Q: What does r²SCAN+rVV10 give for Sc substituting for V in WVS4 (P-3m1) (1 in 6)?
A: The substitution energy E_sub is -0.30 eV.

Q: What does DFT-LDA give for Ir substituting for Li in LiNbO2 (P63/mmc) (25% Ir) (remark: doubtful: the moment doesn't fit the electron count, so bands are partly filled on this k-mesh)?
A: The total spin moment m_s of the cell is 1.657 Bohr magnetons and the maximum local spin moment is 1.431 Bohr magnetons.

Q: What does DFT (r2SCAN) give for a Ni3GeSe4(100) slab (I-42m, no. 121) (5.4 Å slab)?
A: The E_vac − E_F is 5.00 eV.

Q: What does DFT (r2SCAN) give for ruthenium at the niobium position (Ru_Nb) (6-fold site) in hexagonal perovskite Ba5Nb4O15 (1 out of 4)?
A: The substitution energy E_sub is 6.86 eV.

Task: estimate the DFT (r2SCAN) result for Zr12Si4O31F (Cm, no. 8).
Answer: lattice parameter a 22.01 angstrom, b-axis length 7.092 angstrom and unit-cell edge length c 6.993 angstrom

Q: What does PET-OMAD-S (machine-learned potential) give for CdHgSSe (Cm, no. 8)?
A: The cell volume per atom is 26.7 Å^3/atom.

Task: estimate the PET-OMat-S (machine-learned potential) result for Ga substituting for Al in Co2AlGe (Fm-3m) (1 in 8).
Answer: substitution energy E_sub 0.73 eV

Q: What does DFT (PBEsol) give for a VIrAl2(110) slab (Fm-3m, no. 225) (6.4 Å slab)?
A: The magnetization M is 0.59 μB/atom.

As measured, Si0.5Ge0.5 (alloy, amorphous) has an optical gap of 1.43 eV (film, hydrogenated a-Si,Ge:H, about 50 at.% Ge, magnetron sputtered, Tauc plot).
Task: estimate the hybrid DFT (HSE06) result for a SiGe(100) slab (Pnnm, no. 58) (slab thickness 11.1 Å, H-passivated).
Answer: calculated band gap 1.84 eV

Q: What does optPBE-vdW give for the (11-20) surface of Mg2PtAl (P63/mmc) (10.9 Å film)?
A: The D(E) averaged from about 0.2 eV below to about 0.2 eV above E_F is 0.462 states/eV per atom.

Q: What does hybrid DFT (HSE06) give for tellurium at the iodine position (Te_I) in a sheet of RhClI2 (1 out of 16) (remark: doubtful)?
A: The IP is 6.57 eV.

Q: What does DFT (r2SCAN) give for Co substituting for S in GaS (R-3m) (1 in 14)?
A: The total spin moment m_s of the cell is 1 Bohr magnetons and the maximum local spin moment is 1.570 Bohr magnetons.

Q: What does HISS give for TiAg2 (P6/mmm, no. 191)?
A: The D(E) averaged from about 0.2 eV below to about 0.2 eV above E_F is 0.601 states/eV per atom and the mean Fermi speed is 5.346 10⁵ m/s.

Q: What does r²SCAN+D3(BJ) give for Hf2ZrV2Se10 (C2/m, no. 12)?
A: The E_f is -1.22 eV/atom.

Task: estimate the rMS-RPBEl result for an Y2Pd2Au(100) slab (P4/mbm, no. 127) (11.1 Å slab).
Answer: E_vac − E_F 3.00 eV

Task: estimate the DFT-LDA result for In3Ga3SeTe5 (Cm, no. 8).
Answer: harmonic mean of the directional hole effective masses 0.323 mₑ

Q: What does r²SCAN+D3(BJ)-ATM give for a nanosheet of TiSn2Pt2Se10?
A: The EA is 5.43 eV.

Task: estimate the DFT (PBEsol) result for Zr6AlAs2 (P-62m, no. 189).
Answer: K_0 127 GPa

Q: What does BEEF-vdW give for Mo substituting for Cr in CrRh7 (Fm-3m) (1 in 4)?
A: The D(E) averaged from about 0.4 eV below to about 0.4 eV above E_F is 1.226 states/eV per atom, the spin polarisation near the Fermi level is 14.16 % and the maximum local spin moment is 2.492 Bohr magnetons.

Q: What does hybrid DFT (HSE06) give for a ZrPt6Zn5(010) slab (Cmmm, no. 65) (18.0 Å slab)?
A: The calculated band gap is 0.00 eV.

Q: What does DFT (r2SCAN) give for the neutral tin vacancy (V_Sn) in CrPd6Sn (P4/mmm, no. 123) (32 atoms per supercell)?
A: The average nearest-neighbor outward relaxation at the defect site is -0.019 angstrom and the max. displacement of host atoms is 0.031 angstrom.

Task: estimate the DFT (r2SCAN) result for a nanosheet of ScOBr.
Answer: EA 3.86 eV

Q: What does DFT-LDA give for magnesium at the silicon position (Mg_Si) in CdI2-type SiS2 (11.1% Mg doping)?
A: The calculated max. energy gap near E_F is 1.286 eV and the calculated highest occupied to lowest unoccupied eigenvalue gap is 0.000 eV.

Task: estimate the hybrid DFT (HSE06) result for tin at the titanium position (Sn_Ti) (next to 3 C) in Ti5Al2C2N (R-3m, no. 166) (1 out of 20).
Answer: substitution energy E_sub 4.56 eV

Task: estimate the DFT (r2SCAN) result for Mg2Pd4Pt2B (I4/mmm, no. 139).
Answer: density 11.07 g/cm3, ⟨d_NN⟩ 2.243 angstrom, lattice parameter a 5.734 angstrom, unit-cell edge length c 7.986 angstrom, average Pt nearest-neighbor distance 2.053 angstrom and average Pd nearest-neighbor distance 2.084 angstrom

Task: estimate the HSE03 result for a nanosheet of AgCrP2S6 (P2/c, no. 13) (1L nanosheet) (remark: not the ground state).
Answer: IP 6.62 eV

Q: What does DFT (r2SCAN) give for a neutral Ru vacancy in RuNi2Cu (P-6m2) (36-atom cell)?
A: The D(E) averaged from about 0.4 eV below to about 0.4 eV above E_F is 1.175 states/eV per atom.

Q: What does r²SCAN+rVV10 give for molybdenum at the germanium position (Mo_Ge) in L12 Ni3Ge (Pm-3m, no. 221) (1 out of 8)?
A: The substitution energy E_sub is 1.25 eV.

Q: What does PBEsol+SOC give for gold at the platinum position (Au_Pt) (site 2 of 5) in V3FePt12 (P4/mmm, no. 123) (4.17% Au doping)?
A: The D(E) averaged from about 0.4 eV below to about 0.4 eV above E_F is 1.098 states/eV per atom, the total spin moment m_s of the cell is 15.22 Bohr magnetons, the maximum local spin moment is 3.214 Bohr magnetons and the largest absolute orbital contribution to an atom's magnetic moment is 0.086 Bohr magnetons.

Q: What does PET-OMAD-S (machine-learned potential) give for arsenic at the bismuth position (As_Bi) in Pd2BiTe3 (P-3m1, no. 164) (1 out of 6)?
A: The substitution energy E_sub is 0.43 eV.

Q: What does DFT (PBEsol) give for Np2NSb (R-3m)?
A: The lattice parameter a is 3.333 angstrom, the unit-cell edge length c is 23.87 angstrom, the density is 13.23 g/cm3, the ⟨d_NN⟩ is 2.589 angstrom and the separation of the closest pair of atoms is 2.379 angstrom.

Task: estimate the HISS result for a Na3LaCl6(11-20) slab (R-3, no. 148) (3.5 Å slab).
Answer: calculated lowest direct bandgap 6.278 eV